RuIrGeSi (No. 99), (001) plane strained biaxially by +1% | PBEsol | atomic volume: 13.5 Å^3/atom
Tl₃AsSe₃ (No. 160) | GW (G0W0@PBE) | calculated energy gap: 1.38 eV; vs experimental value: band gap 1.3 eV
InSc3O6 (Cm) | PBEsol | hole conductivity effective mass (directional harmonic mean): 2.551 m0
ordered Sn₀.₃₇₅Si₀.₆₂₅ (No. 8), uniaxially strained by -3.6% along [100], zero transverse strain | LDA (remark: doubtful) | electronic density of states near the Fermi level (within about 0.4 eV): 0.123 states/eV per atom | strain energy: 14.39 meV/atom
K2SeBr6 (Fm-3m), at 2 GPa | LDA | m_e*: 0.22 m0
Ta₂VCN₂ (No. 38) | PET-MAD-S 1.6 (machine-learned potential) | softest optical mode frequency at q = 0 (negative if unstable): 178.7 cm⁻¹
GeBiGaTe₄, atomically thin sheet, using the GeBiSbTe₄ cell parameters | PBE | electronic density of states near the Fermi level (within about 0.2 eV): 0.300 states/eV per atom
ZnSnO₃ (No. 160), (0001) plane strained biaxially by +2.4% | rev-vdW-DF2 | strain energy: 7.499 meV/atom | average in-plane stress (tensile positive): 4.317 GPa
TiGeC2 (P63mc) | PBE (remark: doubtful) | hole conductivity effective mass (directional harmonic mean): 1.116 m0
CaMg2AsBi (P3m1) | PBEsol+D3(BJ) | m_e*: 0.07 m0
HfTa₂C₃ (No. 71), ε_biax = -1.5% in the (001) plane, all other strains zero | LDA+SOC | electronic density of states near the Fermi level (within about 0.2 eV): 0.272 states/eV per atom
GaAlNAs (No. 160), ε_biax = +1.5% in the (0001) plane, all other strains zero | PBEsol | electronic density of states near the Fermi level (within about 0.2 eV): 0.144 states/eV per atom | strain energy: 4.667 meV/atom | average in-plane stress (tensile positive): 2.932 GPa